Simulation summary

We ran DFT (LDA) on LaY2C3O9F3 (space group Amm2) (remark: doubtful: it includes the strain energy of another functional's geometry) and found that its E$_{mix}$ (ref. LaCO$_3$F and YCO$_3$F, both P$\bar{6}$2m) is 8.650 meV atom⁻¹.
When La2YC3O9F3 (space group Amm2) is calculated with DFT (LDA) (remark: doubtful: it includes the strain energy of another functional's geometry), the E$_{mix}$ (ref. LaCO$_3$F and YCO$_3$F, both P$\bar{6}$2m) is 7.048 meV atom⁻¹.